{"compound": "Au6In", "space_group": "R-3", "method": "r²SCAN", "interband ε2 (0.5 eV)": 49, "interband ε2 (0.75 eV)": 22, "interband ε2 (1 eV)": 16, "interband ε2 (1.25 eV)": 9.4, "interband ε2 (1.5 eV)": 5.9, "interband ε2 (2 eV)": 4.9}
{"compound": "DyCo2B2", "space_group": "I4/mmm", "method": "r²SCAN", "interband ε2 (3 eV)": 8.9, "interband ε2 (5 eV)": 8.3}
{"compound": "rhombohedral AgCuGa2", "space_group": "R3m", "method": "r²SCAN", "interband ε2 (0.5 eV)": 114, "interband ε2 (0.75 eV)": 66, "interband ε2 (1 eV)": 45, "interband ε2 (1.25 eV)": 25, "interband ε2 (1.5 eV)": 22, "interband ε2 (2 eV)": 17}
{"compound": "TaWTe4", "space_group": "Cm", "method": "r²SCAN+rVV10", "interband ε2 (0.5 eV)": 17, "interband ε2 (0.75 eV)": 19, "interband ε2 (1 eV)": 18, "interband ε2 (1.25 eV)": 13, "interband ε2 (1.5 eV)": 10, "interband ε2 (2 eV)": 8.9}
{"compound": "orthorhombic Ba2In3Sn", "space_group": "Pmm2", "method": "r²SCAN", "interband ε2 (3 eV)": 12, "interband ε2 (5 eV)": 6.3}
{"compound": "Zr2ZnIn", "space_group": "P4/mmm", "method": "r²SCAN", "interband ε2 (0.5 eV)": 53, "interband ε2 (0.75 eV)": 43, "interband ε2 (1 eV)": 37, "interband ε2 (1.25 eV)": 25, "interband ε2 (1.5 eV)": 19, "interband ε2 (2 eV)": 14}
{"compound": "orthorhombic AlLuSi", "space_group": "Cmcm", "method": "r²SCAN", "interband ε2 (3 eV)": 21, "interband ε2 (5 eV)": 11}
{"compound": "tetragonal Al2NiRh", "space_group": "P4/mmm", "method": "r²SCAN", "interband ε2 (3 eV)": 9.6, "interband ε2 (5 eV)": 5.6}